Calculated properties

We ran r2SCAN on ScHf2Pd4Si4 in Immm and found that its permittivity at 633 nm (ε1) is 6.6 and its permittivity at 633 nm (ε2) is 19.

When Hf6RhBi2 in P-62m is calculated with r2SCAN, the permittivity at 633 nm (ε1) is 0.26 and the permittivity at 633 nm (ε2) is 23.

When Hf10Ga3Sb3 in P-62m is calculated with r2SCAN, the permittivity at 633 nm (ε1) is 3.6 and the permittivity at 633 nm (ε2) is 22.

We ran r2SCAN on W2Mo3 in I4/mmm and found that its permittivity at 633 nm (ε1) is 3.6 and its permittivity at 633 nm (ε2) is 30.